Ge(SeO3)2 (space group No. 14) | r2SCAN | volume 14.2 Å³ per atom
RuSi2 (space group Cmce) | r2SCAN | volume 13.9 Å³ per atom
ullmannite-type IrSbSe | r2SCAN+D4 | volume 19.9 Å³ per atom
Y3SiO (space group No. 62) | r2SCAN | volume 20.8 Å³ per atom